First-principles data

bare MgO (100) substrate, surface Mg atom (bonded to 5 O, and to S of the adsorbate; 0.1 Å above the adsorbate-free surface's top heavy atom) beside reacted H2S (split into SH (on Mg) and H (on O)), 0.71 nm⁻² coverage by HSE06 ΔSCF on r2SCAN+rVV10 geometries (remark: its lab check passed, but had no case like this; its calibration, in a metal, may not carry over; other products may be lower) -> EB(Mg 2p3/2) (adsorbate-free surface E_vac = 0, calibrated to one experimental line) 53.73 eV
bare NiSi(010), in the setting Pnma, whose b is the shortest axis, Mg atom (bonded to 5 C, and to 2 Ni and Si of the surface) of intact adsorbed MgCp2, coverage 0.89 per nm² by PBEsol ΔSCF on r2SCAN+rVV10 geometries (remark: its lab check passed, but had no case like this; the thin slab distorts; the surface is metastable, as it has a lower form; partly dissociated, with a bond stretched by over 18%; its calibration, in a metal, may not carry over; at best metastable, as a reacted form is lower) -> EB(Mg 2p3/2) (EF = 0, calibrated to one experimental line) 50.31 eV
clean Ru(0001), Mg atom (bonded to 2 C, and to 4 Ru of the surface) of intact adsorbed MgCp2, 0.99 nm⁻² coverage by RPBE ΔSCF on r2SCAN+rVV10 geometries (remark: its lab check passed, but had no case like this; partly dissociated, with a bond stretched by over 18%; its calibration, in a metal, may not carry over) -> EB(Mg 2p3/2) (EF = 0, calibrated to one experimental line) 49.73 eV
dried amorphous SiO2, with strained, exposed Si and 1.4 free OH per nm², Mg atom (in C5H5Mg; bonded to 5 C, and to O of the surface) of reacted MgCp2 (split into C5H5Mg (on O) and C5H5 (on Si)), coverage 0.69 per nm² by PBEsol ΔSCF on r2SCAN+rVV10 geometries (remark: its lab check passed, but had no case like this; one small patch, and a learned potential made the glass; the surface is metastable, as it has a lower form; its calibration, in a metal, may not carry over; other products may be lower) -> EB(Mg 2p3/2) (adsorbate-free surface E_vac = 0, calibrated to one experimental line) 56.95 eV